- bare Ru(0001) surface, C atom (bonded to O and 3 C) of intact adsorbed tBuOH, adsorbate coverage of 0.99 per nm²: r2SCAN+rVV10 r(C-O) 1.47 Å, lower end of the C–C bond-length range 1.51 Å, maximum C–C bond length 1.52 Å, Δz above the uppermost heavy atom of the adsorbate-free surface 3.4 Å
- (10-10) surface of β-Si<sub>3</sub>N<sub>4</sub> with NH<sub>2</sub> and NH coverages of 4.5 and 4.5 nm⁻², C atom (in C5H7O2, which has no bond to the surface; bonded to O and 2 C; one of 2 alike) of reacted acetylacetone (enol) (split into C5H7O2 (with no bond to the surface) and H (on N)), adsorbate coverage of 0.76 per nm²: r2SCAN+rVV10 (remark: other products may be lower) r(C-O) 1.25 Å, lower end of the C–C bond-length range 1.42 Å, maximum C–C bond length 1.52 Å, Δz above the uppermost heavy atom of the adsorbate-free surface 1.1 Å
- bare zinc-blende ZnS(110), C atom (bonded to O and 2 C; one of 2 alike) of intact adsorbed acetylacetone (enol), coverage 0.82 per nm²: r2SCAN+rVV10 r(C-O) 1.27 Å, lower end of the C–C bond-length range 1.42 Å, maximum C–C bond length 1.49 Å, Δz above the uppermost heavy atom of the adsorbate-free surface 2.5 Å